Simulation summary

HSE06 hybrid DFT run on AgAuZr4 (P4/mmm) finished: volume = 21.3 Å³/atom
B3PW91 run on Li4AgBr5 (R3m) finished: calculated bandgap = 4.17 eV
r2SCAN meta-GGA run on RuAgNb (P63/mmc), in the NbCuAg lattice finished: lowest q = 0 optical phonon frequency ν_opt (minus sign if imaginary) = -72.52 cm-1
DFT (PBEsol) run on Pt3Ru2 (R-3m), under biaxial strain of +2.4% in the (0001) plane finished: lowest q = 0 optical phonon frequency ν_opt (minus sign if imaginary) = 58.88 cm-1
SCAN run on Ti5ZrC6 (P-3m1) (remark: doubtful: it includes the strain energy of another functional's geometry) finished: formation energy per atom = -1.00 eV per atom
HSE06 hybrid DFT run on Na2H2ClF3 (Pm), under biaxial strain of +3% in the (001) plane finished: calculated bandgap = 6.25 eV
SevenNet-0 (machine-learned potential) run on InCuSiGeO6 (R3) finished: elastic modulus C44 = 73.25 GPa, highest Γ-point phonon frequency of the simulation cell = 738.2 cm-1, enthalpy of mixing ΔH_mix from the R3 end members CuInGe2O6 and CuInSi2O6 = 7.214 meV/atom, Poisson's ratio (Hill) = 0.269, isotropic aggregate V_P = 6.385 km/s, polycrystalline shear wave velocity = 3.588 km/s
r2SCAN meta-GGA run on CuZr3N4 (I4/mmm) finished: volume = 11.7 Å³/atom